1. trigonal Nb₂W₂SeTe₇ (space group P3m1), Bi-on-Te substitution (Bi_Te) (site 6 of 7), 1/21 substitution: rMS-RPBEl DOS within ~0.4 eV of EF 0.511 states/eV per atom
2. monoclinic SiC (silicon carbide) (space group Cm), B-on-C substitution (B_C) (site 3 of 7), 14.3% B doping: PBEsol DOS within ~0.4 eV of EF 0.137 states/eV per atom
3. orthorhombic PtPd₈Sn₂ (space group Immm): r2SCAN-L DOS within ~0.4 eV of EF 0.583 states/eV per atom
4. rhombohedral Sc₂Zr₃Zn₂ (space group R3m), neutral Zn-site vacancy (V_Zn) (next to 6 Sc, 3 Zn and 2 Zr), supercell size: 28 atoms: PBEsol DOS within ~0.4 eV of EF 0.872 states/eV per atom
5. monoclinic Sr₂HfBiO₆ (space group P2₁/c): WC (remark: doubtful: a missing or small moment may come from starting with too little spin, or none) DOS within ~0.4 eV of EF 0.216 states/eV per atom
6. Heusler Co2MnGa (space group Fm-3m), Re substituting for Mn, 12.5% Re: r2SCAN DOS within ~0.4 eV of EF 0.639 states/eV per atom, spin polarization near EF 19.33 %, net magnetic moment of the simulation cell (spin only) 33.72 Bohr magnetons, maximum site-projected spin moment 3.144 Bohr magnetons
7. tetragonal BaCa₄Mg (space group P4/mmm): PBEsol DOS within ~0.4 eV of EF 1.224 states/eV per atom
8. monoclinic InGa₅N₅As (space group Cm), neutral N-site vacancy (V_N) (site 4 of 5), supercell size: 36 atoms: LDA DOS within ~0.4 eV of EF 0.115 states/eV per atom